DD-r2SCAN + one-dimensional multiphonon theory with HSE06 coupling run on rutile (TiO2), Fe_Ti center, total spin moment of 3 μB in the +1 charge state and 4 μB in the 0 charge state (remark: one charge is never the lowest (negative U); the spin is unsure; depends on the cell's size; from an extrapolated curve; other routes probably dominate; such values missed their lab check badly, and real capture can be far faster) finished: direct multiphonon capture cross-section at 300 K (electron capture at charge +1) = 7.7e-23 cm²